First-principles data

formula  space group  method  remark  magnetic moment [μB per atom]
RuIrO4  Cmmm  r2SCAN+rVV10  -  0.00
disilicon dinitride oxide (Si₂ON₂)  Cmc2₁  r2SCAN+rVV10  -  0.00
ScPt₂Ga  Fm3̄m  DFT (r2SCAN)  -  0.00
Hf₂NbFe  P3m1  DFT (r2SCAN)  the magnetic order is undecided  0.44
LaSc₂N₃  Immm  DFT (r2SCAN)  -  0.00
TiGeNbTe₄  P2₁/c  r2SCAN+rVV10  -  0.00
YIn3O6  R-3  DFT (r2SCAN)  -  0.00
Nb6Mn6Si4BAs  P-62m  DFT (r2SCAN)  -  0.00
Nb₃Mn₃ZnSi₂  P6̄2m  DFT (r2SCAN)  -  0.93
CuMgNiCoSe₄  R3m  r2SCAN+rVV10  the magnetic order is undecided  0.05
ordered Ga₀.₅Al₀.₅N  P3m1  DFT (r2SCAN)  -  0.00
NiInC  P3̄m1  DFT (r2SCAN)  -  0.00